Task: estimate the r2SCAN+rVV10 result for AgAuF4 (C2/m).
Answer: dn_avg/dP 44.30 10⁻³ per GPa, maximum stress-optic constant C 181.3 per TPa, maximum acousto-optic figure of merit M_2 for longitudinal waves 485.58 10⁻¹⁵ s³/kg and maximum Brillouin figure of merit n⁷p²/(ρv) 7920.4 10⁻⁹ m² s/kg

Task: estimate the r2SCAN+rVV10 result for CsSbSe2 (P2_1/c).
Answer: dn_avg/dP 184.74 10⁻³ per GPa, maximum acousto-optic figure of merit M_2 for longitudinal waves 1054.91 10⁻¹⁵ s³/kg and maximum Brillouin figure of merit n⁷p²/(ρv) 4325 10⁻⁹ m² s/kg

Q: What does r2SCAN+rVV10 give for cubic Na3SbSe4 (I-43m)?
A: The dn_avg/dP is 50.95 10⁻³ per GPa, the maximum acousto-optic figure of merit M_2 for longitudinal waves is 97.06 10⁻¹⁵ s³/kg and the maximum Brillouin figure of merit n⁷p²/(ρv) is 1768 10⁻⁹ m² s/kg.

Q: What does r2SCAN+rVV10 give for Cs3Au3Sb2 (R-3m)?
A: The dn_avg/dP is 68.02 10⁻³ per GPa, the maximum stress-optic constant C is 13.6 per TPa, the maximum acousto-optic figure of merit M_2 for longitudinal waves is 188.35 10⁻¹⁵ s³/kg and the maximum Brillouin figure of merit n⁷p²/(ρv) is 1764.1 10⁻⁹ m² s/kg.

Q: What does r2SCAN+rVV10 give for BeZnH4 (C2221)?
A: The dn_avg/dP is 36.84 10⁻³ per GPa, the maximum stress-optic constant C is 18 per TPa, the maximum acousto-optic figure of merit M_2 for longitudinal waves is 23.87 10⁻¹⁵ s³/kg and the maximum Brillouin figure of merit n⁷p²/(ρv) is 704.1 10⁻⁹ m² s/kg.

Q: What does r2SCAN+rVV10 give for NaGaTe2 (Pna2_1)?
A: The dn_avg/dP is 82.71 10⁻³ per GPa, the maximum stress-optic constant C is 69.4 per TPa, the maximum acousto-optic figure of merit M_2 for longitudinal waves is 154.92 10⁻¹⁵ s³/kg and the maximum Brillouin figure of merit n⁷p²/(ρv) is 1926.7 10⁻⁹ m² s/kg.

Q: What does r2SCAN give for LiAgBr2 (P-4m2)?
A: The dn_avg/dP is 19.82 10⁻³ per GPa, the maximum stress-optic constant C is 69.82 per TPa, the maximum acousto-optic figure of merit M_2 for longitudinal waves is 23 10⁻¹⁵ s³/kg and the maximum Brillouin figure of merit n⁷p²/(ρv) is 340.8 10⁻⁹ m² s/kg.

Q: What does r2SCAN+rVV10 give for Li2Ti8O17 (C2/m)?
A: The dn_avg/dP is 2.11 10⁻³ per GPa, the maximum acousto-optic figure of merit M_2 for longitudinal waves is 2.84 10⁻¹⁵ s³/kg and the maximum Brillouin figure of merit n⁷p²/(ρv) is 263.1 10⁻⁹ m² s/kg.

Task: estimate the r2SCAN+rVV10 result for Zn4SBr6 (F-43m).
Answer: dn_avg/dP 18.59 10⁻³ per GPa, maximum stress-optic constant C 23 per TPa, maximum acousto-optic figure of merit M_2 for longitudinal waves 13.8 10⁻¹⁵ s³/kg and maximum Brillouin figure of merit n⁷p²/(ρv) 251.3 10⁻⁹ m² s/kg

Q: What does r2SCAN+rVV10 give for NaTlB2S6 (P1)?
A: The dn_avg/dP is 46.46 10⁻³ per GPa, the maximum stress-optic constant C is 35.26 per TPa, the maximum acousto-optic figure of merit M_2 for longitudinal waves is 83.2 10⁻¹⁵ s³/kg and the maximum Brillouin figure of merit n⁷p²/(ρv) is 1367.8 10⁻⁹ m² s/kg.

Task: estimate the r2SCAN+rVV10 result for Rb2PdSe2 (Immm).
Answer: dn_avg/dP 12.57 10⁻³ per GPa, maximum stress-optic constant C 56.1 per TPa, maximum acousto-optic figure of merit M_2 for longitudinal waves 74.61 10⁻¹⁵ s³/kg and maximum Brillouin figure of merit n⁷p²/(ρv) 786.3 10⁻⁹ m² s/kg

Q: What does r2SCAN give for Li2CN2 (I4/mmm)?
A: The dn_avg/dP is 5.99 10⁻³ per GPa, the maximum stress-optic constant C is 42.18 per TPa, the maximum acousto-optic figure of merit M_2 for longitudinal waves is 1.56 10⁻¹⁵ s³/kg and the maximum Brillouin figure of merit n⁷p²/(ρv) is 377.7 10⁻⁹ m² s/kg.

Q: What does r2SCAN+rVV10 give for K2CaSiTe4 (I-42m)?
A: The dn_avg/dP is 56.16 10⁻³ per GPa, the maximum acousto-optic figure of merit M_2 for longitudinal waves is 160.4 10⁻¹⁵ s³/kg and the maximum Brillouin figure of merit n⁷p²/(ρv) is 1513.7 10⁻⁹ m² s/kg.

Q: What does r2SCAN give for BaAu2S2 (I41/amd)?
A: The dn_avg/dP is 35.19 10⁻³ per GPa, the maximum stress-optic constant C is 29.01 per TPa, the maximum acousto-optic figure of merit M_2 for longitudinal waves is 83.92 10⁻¹⁵ s³/kg and the maximum Brillouin figure of merit n⁷p²/(ρv) is 1138.3 10⁻⁹ m² s/kg.

Q: What does r2SCAN+rVV10 give for NaInSe2 (R-3m)?
A: The dn_avg/dP is 1.76 10⁻³ per GPa, the maximum stress-optic constant C is 12.1 per TPa, the maximum acousto-optic figure of merit M_2 for longitudinal waves is 12.55 10⁻¹⁵ s³/kg and the maximum Brillouin figure of merit n⁷p²/(ρv) is 180.5 10⁻⁹ m² s/kg.

Task: estimate the r2SCAN+rVV10 result for KF2 (I4/mmm).
Answer: dn_avg/dP 28.71 10⁻³ per GPa, maximum acousto-optic figure of merit M_2 for longitudinal waves 49.96 10⁻¹⁵ s³/kg and maximum Brillouin figure of merit n⁷p²/(ρv) 1280 10⁻⁹ m² s/kg

Task: estimate the r2SCAN+rVV10 result for Ba2NH (P-3m1).
Answer: dn_avg/dP 37.25 10⁻³ per GPa, maximum stress-optic constant C 110.42 per TPa, maximum acousto-optic figure of merit M_2 for longitudinal waves 103.2 10⁻¹⁵ s³/kg and maximum Brillouin figure of merit n⁷p²/(ρv) 2234.5 10⁻⁹ m² s/kg

Q: What does r2SCAN+rVV10 give for Pb5SiO4(PO4)2 (P21/m)?
A: The dn_avg/dP is 12.02 10⁻³ per GPa, the maximum stress-optic constant C is 7.5 per TPa, the maximum acousto-optic figure of merit M_2 for longitudinal waves is 11.72 10⁻¹⁵ s³/kg and the maximum Brillouin figure of merit n⁷p²/(ρv) is 215 10⁻⁹ m² s/kg.

Task: estimate the r2SCAN+rVV10 result for CsNbF6 (R-3).
Answer: dn_avg/dP 24.68 10⁻³ per GPa, maximum acousto-optic figure of merit M_2 for longitudinal waves 17.45 10⁻¹⁵ s³/kg and maximum Brillouin figure of merit n⁷p²/(ρv) 162 10⁻⁹ m² s/kg

Task: estimate the r2SCAN+rVV10 result for KTlCl4 (I4_1/a).
Answer: dn_avg/dP 37.33 10⁻³ per GPa, maximum stress-optic constant C 48.5 per TPa, maximum acousto-optic figure of merit M_2 for longitudinal waves 45.51 10⁻¹⁵ s³/kg and maximum Brillouin figure of merit n⁷p²/(ρv) 431.1 10⁻⁹ m² s/kg

Q: What does r2SCAN+rVV10 give for PbFCl-type BaBrF?
A: The dn_avg/dP is 10.64 10⁻³ per GPa, the maximum stress-optic constant C is 9.62 per TPa, the maximum acousto-optic figure of merit M_2 for longitudinal waves is 8.32 10⁻¹⁵ s³/kg and the maximum Brillouin figure of merit n⁷p²/(ρv) is 122 10⁻⁹ m² s/kg.

Task: estimate the r2SCAN result for RbCu3Cl4 (I222).
Answer: dn_avg/dP 57.57 10⁻³ per GPa, maximum acousto-optic figure of merit M_2 for longitudinal waves 88.82 10⁻¹⁵ s³/kg and maximum Brillouin figure of merit n⁷p²/(ρv) 923.9 10⁻⁹ m² s/kg

Q: What does r2SCAN+rVV10 give for NaAlI4 (I-4)?
A: The dn_avg/dP is 105.85 10⁻³ per GPa, the maximum acousto-optic figure of merit M_2 for longitudinal waves is 236 10⁻¹⁵ s³/kg and the maximum Brillouin figure of merit n⁷p²/(ρv) is 945.5 10⁻⁹ m² s/kg.

Q: What does PBEsol give for Cs2LiAlAs2 (Ibam)?
A: The dn_avg/dP is 34.77 10⁻³ per GPa, the maximum stress-optic constant C is 37.86 per TPa, the maximum acousto-optic figure of merit M_2 for longitudinal waves is 120.42 10⁻¹⁵ s³/kg and the maximum Brillouin figure of merit n⁷p²/(ρv) is 826.9 10⁻⁹ m² s/kg.

Q: What does r2SCAN+rVV10 give for Ba3SiO5 (I4/mcm)?
A: The dn_avg/dP is 4.07 10⁻³ per GPa, the maximum stress-optic constant C is 3.9 per TPa, the maximum acousto-optic figure of merit M_2 for longitudinal waves is 2.15 10⁻¹⁵ s³/kg and the maximum Brillouin figure of merit n⁷p²/(ρv) is 32.1 10⁻⁹ m² s/kg.

Q: What does r2SCAN+rVV10 give for Tl2MgBr2Cl2 (I4/mmm)?
A: The dn_avg/dP is 29.13 10⁻³ per GPa, the maximum acousto-optic figure of merit M_2 for longitudinal waves is 64.1 10⁻¹⁵ s³/kg and the maximum Brillouin figure of merit n⁷p²/(ρv) is 1014.2 10⁻⁹ m² s/kg.

Q: What does r2SCAN+rVV10 give for hexagonal LiIO3?
A: The dn_avg/dP is 26.92 10⁻³ per GPa, the maximum stress-optic constant C is 8.92 per TPa, the maximum acousto-optic figure of merit M_2 for longitudinal waves is 21.8 10⁻¹⁵ s³/kg and the maximum Brillouin figure of merit n⁷p²/(ρv) is 546.4 10⁻⁹ m² s/kg.

Task: estimate the r2SCAN result for ordered Ba0.125Ca0.875BrF (P4mm).
Answer: dn_avg/dP 33.81 10⁻³ per GPa, maximum stress-optic constant C 20.3 per TPa, maximum acousto-optic figure of merit M_2 for longitudinal waves 68.43 10⁻¹⁵ s³/kg and maximum Brillouin figure of merit n⁷p²/(ρv) 257.7 10⁻⁹ m² s/kg

Task: estimate the r2SCAN+rVV10 result for Cs2NaInCl6 (Fm-3m).
Answer: dn_avg/dP 17.85 10⁻³ per GPa, maximum stress-optic constant C 5.99 per TPa, maximum acousto-optic figure of merit M_2 for longitudinal waves 8.30 10⁻¹⁵ s³/kg and maximum Brillouin figure of merit n⁷p²/(ρv) 124.4 10⁻⁹ m² s/kg

Q: What does r2SCAN give for PbO (P4/nmm)?
A: The dn_avg/dP is 114.06 10⁻³ per GPa, the maximum acousto-optic figure of merit M_2 for longitudinal waves is 647.69 10⁻¹⁵ s³/kg and the maximum Brillouin figure of merit n⁷p²/(ρv) is 2345.1 10⁻⁹ m² s/kg.

Task: estimate the r2SCAN+rVV10 result for Li2PdH4 (I4/mmm).
Answer: dn_avg/dP 26.69 10⁻³ per GPa, maximum stress-optic constant C 68 per TPa, maximum acousto-optic figure of merit M_2 for longitudinal waves 35.83 10⁻¹⁵ s³/kg and maximum Brillouin figure of merit n⁷p²/(ρv) 677.6 10⁻⁹ m² s/kg